wurtzite BP (under biaxial strain of -2.4% in the (11-20) plane) was studied in DFT (PBEsol), where its εzz (z normal to the (11-20) plane) equals 0.626 %.
δ-AuSn (P63/mmc) (under biaxial strain of +3% in the (11-20) plane) was studied in DFT (PBEsol), where its εzz (z normal to the (11-20) plane) equals -4.104 %.
Within DFT (PBEsol), hexagonal Li3P (under biaxial strain of +1% in the (11-20) plane) is found to have an εzz (z normal to the (11-20) plane) of -0.261 %.
Within DFT (PBEsol), N2 Si1 Zn1 (R3m) (under biaxial strain of +3% in the (11-20) plane) is found to have an εzz (z normal to the (11-20) plane) of -1.643 %.
Within DFT (PBEsol), Föppl-structure LiO (under biaxial strain of +1.5% in the (11-20) plane) is found to have an εzz (z normal to the (11-20) plane) of -0.631 %.
Ga1 N2 Y1 (P3m1) (under biaxial strain of -2.25% in the (11-20) plane) was studied in DFT (PBEsol), where its εzz (z normal to the (11-20) plane) equals 2.717 %.